Simulation summary

WC predicts that Y3NiPtAg3 (space group P-62c) (remark: doubtful: it includes the strain energy of another functional's geometry) has an alloy formation enthalpy from the P-62m parent compounds Y3Pt2Ag3 and Y3Ni2Ag3 of 6.904 meV per atom.